First-principles data

tetragonal P42/nmc Hf0.5Zr0.5O2 with Zn substituting 3.12% of the cation sites and charge-compensating vacancies on 1.56% of the O sites, in-plane lattice fixed to the polar phase's (001) plane at +2% biaxial strain, most stable orientation of this phase, one Zr16Hf15ZnO63 special quasirandom structure by DFT-r2SCAN (remark: the same calculation in r2SCAN+rVV10 missed its lab check; the tetragonal cell is distorted, and is tetragonal only on average) -> energy relative to the polar orthorhombic Pca2_1 film 24.9 meV per formula unit
polar orthorhombic (Pca21) Hf0.5Zr0.5O2 with Ca on 6.25% of the cation sites and compensating vacancies on 3.12% of the O sites, clamped to the polar phase's (001) plane at +2% biaxial strain, in its own lowest orientation, one quasi-random Hf15Zr15Ca2O62 cell by DFT (LDA) (remark: not checked against measurements) -> energy relative to the polar orthorhombic Pca2_1 film -17.3 meV per formula unit